Calculated properties

Crystal; System; Method; Remark; C 1s XPS chemical shift with respect to C bound to H and 2 O in gas-phase HCOOH [eV]; ΔEIS(C 1s) relative to C bonded to H and 2 O in gaseous HCOOH [eV]; ΔBE_final(C 1s) vs. C bonded to H and 2 O in gas-phase HCOOH [eV]
bare monoclinic-phase HfO2 (001) substrate; C atom (bonded to H and 2 O, and to O of the surface) of intact adsorbed HCOOH, coverage 0.95 per nm²; r2SCAN ΔSCF on r2SCAN+rVV10 geometries; "not checked against measurements; the surface is metastable, as it has a lower form; at best metastable, as a reacted form is lower; a bond of the surface opens"; -0.52; 1.66; -2.18